Calculated properties

ordered In0.25Al0.75P0.5Sb0.5 (Cmm2) / r2SCAN / V/N: 25.9 Å³/atom
ZrTiSnS6 (P3m1), +2% uniaxial strain along [11-20] / PET-OMAD-S+D3(BJ) (machine-learned potential) / V/N: 19.7 Å³/atom